DFT results

Q: What does HSE06-D3(BJ) on r2SCAN+rVV10 geometries give for one H2 molecule on free-standing graphene with a single C vacancy (remark: r2SCAN+rVV10 missed its lab check on the few such cases measured; one such state, which may not be the lowest)?
A: The energy relative to the free gas (dissociated and chemisorbed) is -3.47 eV.

Task: estimate the r2SCAN+rVV10 result for one H2 molecule on free-standing monolayer h-BN with a four-atom hole (one N and its three neighbours) whose 6 rim atoms each carry one H (remark: r2SCAN+rVV10 missed its lab check on the few such cases measured).
Answer: E<sub>TS</sub> − E<sub>sheet</sub> − E<sub>gas</sub> for permeation 0.37 eV, physical adsorption energy (negative = energetically favorable) -0.071 eV and activation energy for permeation from the physisorbed state 0.45 eV